Pd$_2$IrCr [#123] / r2SCAN meta-GGA / ω$_p$: 5.43 eV / r.m.s. Fermi speed: 3.90 ×10⁵ m/s / λ × ρ$_0$: 6.93 ×10⁻¹⁶ Ω m² / lowest Drude plasma frequency: 5.28 eV / ħω_p (max): 5.73 eV / resistivity–mean free path product along the best axis: 6.22 ×10⁻¹⁶ Ω m²
Al$_{13}$Pd$_2$ [#2] / r2SCAN meta-GGA / ω$_p$: 6.35 eV / r.m.s. Fermi speed: 8.35 ×10⁵ m/s / λ × ρ$_0$: 11.1 ×10⁻¹⁶ Ω m² / lowest Drude plasma frequency: 5.78 eV / ħω_p (max): 7.02 eV / resistivity–mean free path product along the best axis: 9.39 ×10⁻¹⁶ Ω m²
InRh$_4$Ca$_2$Sb$_3$ [#115] / r2SCAN meta-GGA / ω$_p$: 3.54 eV / r.m.s. Fermi speed: 4.36 ×10⁵ m/s / λ × ρ$_0$: 18.1 ×10⁻¹⁶ Ω m² / lowest Drude plasma frequency: 2.98 eV / ħω_p (max): 3.78 eV / resistivity–mean free path product along the best axis: 15.6 ×10⁻¹⁶ Ω m²
L10 ZnPt / r2SCAN meta-GGA / ω$_p$: 7.58 eV / r.m.s. Fermi speed: 12.2 ×10⁵ m/s / λ × ρ$_0$: 10.7 ×10⁻¹⁶ Ω m² / lowest Drude plasma frequency: 6.82 eV / ħω_p (max): 8.92 eV / resistivity–mean free path product along the best axis: 8.02 ×10⁻¹⁶ Ω m²
Mn$_4$CrTa$_5$ [#123] / r2SCAN meta-GGA / ω$_p$: 4.28 eV / r.m.s. Fermi speed: 5.59 ×10⁵ m/s / λ × ρ$_0$: 15.9 ×10⁻¹⁶ Ω m² / lowest Drude plasma frequency: 3.81 eV / ħω_p (max): 4.49 eV / resistivity–mean free path product along the best axis: 14.3 ×10⁻¹⁶ Ω m²
PtNi [#6] / r2SCAN meta-GGA / ω$_p$: 5.09 eV / r.m.s. Fermi speed: 4.13 ×10⁵ m/s / λ × ρ$_0$: 10.0 ×10⁻¹⁶ Ω m² / lowest Drude plasma frequency: 4.14 eV / ħω_p (max): 6.26 eV / resistivity–mean free path product along the best axis: 6.71 ×10⁻¹⁶ Ω m²
GaRuCo$_2$Sc$_4$ [#166] / r2SCAN meta-GGA / ω$_p$: 1.98 eV / r.m.s. Fermi speed: 2.59 ×10⁵ m/s / λ × ρ$_0$: 35.1 ×10⁻¹⁶ Ω m² / lowest Drude plasma frequency: 1.65 eV / ħω_p (max): 2.12 eV / resistivity–mean free path product along the best axis: 30.9 ×10⁻¹⁶ Ω m²
MoPd2Au2 [P-3m1] / r2SCAN meta-GGA / ω$_p$: 6.57 eV / r.m.s. Fermi speed: 5.34 ×10⁵ m/s / λ × ρ$_0$: 7.90 ×10⁻¹⁶ Ω m² / lowest Drude plasma frequency: 4.69 eV / ħω_p (max): 7.33 eV / resistivity–mean free path product along the best axis: 6.13 ×10⁻¹⁶ Ω m²
Pt$_8$CaP$_2$ [#12] / r2SCAN meta-GGA / ω$_p$: 3.92 eV / r.m.s. Fermi speed: 4.69 ×10⁵ m/s / λ × ρ$_0$: 16.3 ×10⁻¹⁶ Ω m² / lowest Drude plasma frequency: 3.12 eV / ħω_p (max): 4.34 eV / resistivity–mean free path product along the best axis: 13.6 ×10⁻¹⁶ Ω m²
Sr3Cu2Sn7 [Cmmm] / r2SCAN meta-GGA / ω$_p$: 3.70 eV / r.m.s. Fermi speed: 6.12 ×10⁵ m/s / λ × ρ$_0$: 23.9 ×10⁻¹⁶ Ω m² / lowest Drude plasma frequency: 2.54 eV / ħω_p (max): 4.38 eV / resistivity–mean free path product along the best axis: 17.8 ×10⁻¹⁶ Ω m²
Ga$_6$NiBa [#123] / r2SCAN meta-GGA / ω$_p$: 5.10 eV / r.m.s. Fermi speed: 8.59 ×10⁵ m/s / λ × ρ$_0$: 16.7 ×10⁻¹⁶ Ω m² / lowest Drude plasma frequency: 3.38 eV / ħω_p (max): 5.77 eV / resistivity–mean free path product along the best axis: 13.2 ×10⁻¹⁶ Ω m²
Hf2ZnAl3 [P63/mmc] / r2SCAN meta-GGA / ω$_p$: 2.90 eV / r.m.s. Fermi speed: 3.40 ×10⁵ m/s / λ × ρ$_0$: 21.9 ×10⁻¹⁶ Ω m² / lowest Drude plasma frequency: 2.63 eV / ħω_p (max): 3.37 eV / resistivity–mean free path product along the best axis: 18.6 ×10⁻¹⁶ Ω m²